Calculated properties

We ran HISS on Hf2ZrTiN4 in #166 and found that its density of states within about 0.4 eV of the Fermi energy is 0.269 states/eV per atom.
When Ca3MgPd8 in #1 is calculated with HSE06, the density of states within about 0.4 eV of the Fermi energy is 0.374 states/eV per atom.
When the point defect Nb_{Sc} (12-fold site) in Sc6Sn2Si in #157 (1 out of 18) is calculated with PBEsol, the density of states within about 0.4 eV of the Fermi energy is 1.277 states/eV per atom.
We ran LDA on the point defect C_{Ge}^{0} in GeSi3C in #166 (supercell of 40 atoms) and found that its density of states within about 0.4 eV of the Fermi energy is 0.123 states/eV per atom.
We ran HSE03 on the point defect Va_{Mg}^{0} (site 2 of 2) in CaMg6Y in #187 (supercell of 48 atoms) and found that its density of states within about 0.4 eV of the Fermi energy is 0.605 states/eV per atom.
When HfRh6Ge3P in #187 is calculated with r2SCAN+D3(BJ)+SOC, the density of states within about 0.4 eV of the Fermi energy is 0.446 states/eV per atom.
When La2Pt4GaAl3 in #115 is calculated with r2SCAN, the density of states within about 0.4 eV of the Fermi energy is 0.652 states/eV per atom.
We ran HISS on Zr2InN in #11 and found that its density of states within about 0.4 eV of the Fermi energy is 0.417 states/eV per atom.
We ran HSE06 on the point defect Va_{Ba}^{0} (site 1 of 3) in Ba2Rh in #164 (supercell of 36 atoms) and found that its density of states within about 0.4 eV of the Fermi energy is 0.558 states/eV per atom.
We ran HSE06 on CaIr4Zn8 in #139 and found that its density of states within about 0.4 eV of the Fermi energy is 0.267 states/eV per atom.
When the point defect Mg_{Pt}^{0} (next to 4 Mg and 5 Sc) in MgSc3Pt2 in #26 (supercell of 24 atoms) is calculated with MS-PBEl, the density of states within about 0.4 eV of the Fermi energy is 0.763 states/eV per atom.
We ran PBEsol on the point defect P_{C} in Mn3ZnC in #221 (with 14.3% phosphorus) and found that its density of states within about 0.4 eV of the Fermi energy is 0.892 states/eV per atom, its spin polarization ratio near the Fermi energy is -19.21 %, its net spin magnetic moment per cell is 37.53 μB and its highest spin moment of any atom is 1.711 μB.
We ran r2SCAN+rVV10 on Mo2VSnS8 in #156 and found that its density of states within about 0.4 eV of the Fermi energy is 0.137 states/eV per atom, its spin polarization ratio near the Fermi energy is -7.74 % and its highest spin moment of any atom is 1.072 μB.
When the point defect Au_{Ni} (next to 12 Ni) in Fe2Ni5 in #166 (with 5% gold) is calculated with PBEsol, the density of states within about 0.4 eV of the Fermi energy is 1.247 states/eV per atom, the spin polarization ratio near the Fermi energy is -45.05 %, the net spin magnetic moment per cell is 31.37 μB and the highest spin moment of any atom is 2.493 μB.
When δ-AuSn in #194 is calculated with r2SCAN+SOC, the density of states within about 0.4 eV of the Fermi energy is 0.331 states/eV per atom.
When a neutral He interstitial in LaAg2O4 in I41/a (28-atom cell) is calculated with PBEsol, the density of states within about 0.4 eV of the Fermi energy is 0.464 states/eV per atom.